DFT results

At the HSE06 level, a (001)-oriented surface of monoclinic Hf₂Ta₂C₃ (space group C2/m) (film thickness 15.9 Å) (remark: doubtful: it includes the strain energy of another functional's geometry) shows a surface energy σ of 2.58 J m-2.
At the PBEsol level, the (11-20) surface of RbNaTeBr6 (space group P312) (11.0 Å film) shows an average nearest-neighbor distance of 2.753 Å, a separation of the film's two opposite outermost atomic planes of 10.56 Å and a shortest interatomic distance of 2.542 Å.
According to r2SCAN, P substituting for C (next to 4 Ge) in Ge6Si5C3 (space group Cm) (1 in 6) has a density of states N(E) averaged over approximately E_F ± 0.4 eV of 0.117 states/eV per atom.
At the PBEsol+DMFT level, the (010) surface of ZrMnP (space group Pnma) (7.2 Å film) shows a largest long-lived d-shell local moment in the paramagnetic state of 3.153 μ_B and a max. d-shell μ_inst of 3.376 μ_B.
At the TASK level, a (100)-oriented surface of tetragonal BaAl₂Sn₂ (space group P4/nmm) (film thickness 7.6 Å) shows an E_vac − E_F of 3.43 eV.
According to HSE06, a Ni_Cu center in tetragonal Zr₂CuTe₄ (space group I4₁/amd) (1-in-4 replacement) has a density of states N(E) averaged over approximately E_F ± 0.4 eV of 0.382 states/eV per atom.
At the r2SCAN level, a (110)-oriented surface of tetragonal Nb₂Co₂GaSb (space group I-42d) (film thickness 8.2 Å) shows a surface energy σ of 2.28 J m-2.
According to WC, a F_O center (site 3 of 3) in hexagonal Ca₃SiO₅ (space group P6₃mc) (1-in-20 replacement) (remark: doubtful: it includes the strain energy of another functional's geometry) has a substitution energy E_sub of 2.02 eV.